| Formula | System | Method | Remark | Result |
|---|---|---|---|---|
| reaction Cu(Cp)* → Cu(cyclo[CCHCHCHCH])* + H* on Al/Cu-terminated θ-CuAl2(101) | - | optB88-vdW//rev-vdW-DF2 | this method puts whole depositions too far uphill | reaction energy (each species adsorbed separately) 0.52 eV |
| α-cristobalite SiO2(101) with 4.9 Q³ silanols/nm² | surface O atom (bonded to Si, and to W of the adsorbate; level with the adsorbate-free surface's top heavy atom) beside the adsorbed product of the step O-WF5* + N2H4 → O-WF4(NHNH2)* + HF (earlier: WF6 binds at O-H and loses F as HF), θ = 0.61 nm⁻² | HSE06 ΔSCF on r2SCAN+rVV10 geometries | its lab check passed, but had no case like this; the product may have lower forms | core-level O 1s binding energy (from the vacuum level of the adsorbate-free surface, calibrated to one measured line) 537.85 eV; core-level O 1s binding-energy shift (relative to the substrate's own line) -0.10 eV |
| diamond-structure Ge (Fd-3m) in which Mg replaces 0.781% of the atoms (N_Mg = 3.4×10²⁰ cm⁻³) | periodically repeated neutral dopants, lattice constants fixed at the undoped r2SCAN values, no SOC, L-point conduction band edge | r2SCAN | the same calculation in HSE06 missed its lab check; the band edge that is followed isn't the host's outermost in this method | calculated change in the band gap on doping (between the host-like band edges) -0.100 eV |
| chlorinated (-111) facet of m-HfO2 carrying 9.2 Cl per square nanometre | reaction Hf(CF3COO)4* → Hf vacancy + Hf(CF3COO)4(g) at a top Hf atom (originally bonded to 4 O and 3 Cl), A = 1.31 nm² per surface cell | r2SCAN+rVV10 | not checked against measurements; includes the strain of a crowded layer; may include a rearrangement of the surface | desorption energy of the etch product 3.43 eV |
| amorphous In-Zn oxide (In:Zn = 1:5) | Zn atom (bonded to 4 O at 1.89 to 2.09 Å), defect-free, quenched sample 5 | r2SCAN | such values missed their lab check; a learned potential made the glass | quadrupole coupling C_Q of ⁶⁷Zn -21.6 MHz; field-gradient asymmetry η 0.73 |
| third saddle point along the aqueous-phase hydrolysis of the Si-N bond of the SiF3-NHSiH3 cluster (silicon nitride model) | 2 further explicit waters, in pure water, associative path; at this point: Si-O breaks and H transfer | ωB97M-V/SMD//B3LYP-D4 | - | Si-N Wiberg bond order (bond to the leaving group) 0.75; intrinsic atomic orbital charge on the central Si 1.96 e; intrinsic atomic orbital charge on the leaving N -1.19 e |
| bare Ag(111) | reaction N2H4 → NHNH2* + H* (dissociative adsorption), 1.15 nm² cell | r2SCAN+rVV10 | not checked against measurements | adsorption energy before reaction (negative if bound) -0.71 eV; reaction energy (from the separated reactants to the product) 0.62 eV; reaction energy (from the separated reactants to the product, at the best site found) 0.20 eV |
| Co/Ti(2 ML)/Ta(110) (single adatom, pseudomorphic film) | - | transition-state theory on PBEsol | not checked against measurements; functionals disagree on its spin; the added element's arrangement is assumed | rate per path of hopping in the easiest direction (25 °C) 1.9e+07 s⁻¹; rate per path of hopping in the easiest direction (100 °C) 2e+08 s⁻¹; rate per path of hopping in the easiest direction (250 °C) 2.9e+09 s⁻¹; rate per path of hopping in the easiest direction (400 °C) 1.3e+10 s⁻¹ |
| Pb-doped 3C-SiC (F-43m, 7.6×10²⁰ cm⁻³, 1.56% of Si sites substituted) | periodic dopants in charge state q = 0, undoped lattice parameters from r2SCAN, w/o SOC | LAK on r2SCAN geometries | not checked against measurements | shift of the valence band edge on doping (aligned at the host's cores) 0.059 eV; spectral weight kept by the valence band edge 82 %; share of the valence band edge on Pb 4.5 %; shift of the conduction band edge on doping (aligned at the host's cores) 0.027 eV; spectral weight kept by the conduction band edge 98 %; share of the conduction band edge on Pb 1.4 % |
| a free-standing (100) film of 6 cation layers cut from α-PbO2-type (Pbcn) GeO2 | indexed on a 4.3 × 5.3 × 4.8 Å cell, with 1 HF taken up on each face per 25 Å² cell | r2SCAN+rVV10 | the same calculation in HSE06 missed its lab check; sensitive to the arrangement of H; the k-mesh can miss a band edge | ionisation energy (from the bulk band edge, mean of both faces) 9.10 eV |
| MFM capacitor at 0 V (ferroelectric: Pca21 Hf0.5Zr0.5O2 (111), both electrodes: Rh (111)) | 6 cation planes thick, ordered alloy, fcc Rh strained to fit the film, abrupt single-domain model, polarization counted from cubic fluorite, with 1/2 H added for each outermost cation at its top interface, polarized away from the top interface | PBEsol on r2SCAN+rVV10 geometries | the same calculation in HSE06 missed its lab check | electron barrier (interface that the polarization points away from) 1.88 eV; electron barrier (interface that the polarization points toward) 1.91 eV; hole barrier (interface that the polarization points away from) 2.13 eV; hole barrier (interface that the polarization points toward) 2.11 eV |
| e⁻ + Nb(tBu)Cl4 → NbCl4 + tBu⁺ + 2 e⁻ (gas-phase DI) | - | ωB97M-V//ωB97X-D3(BJ) | not checked against measurements | thermochemical threshold energy at 0 K 7.73 eV |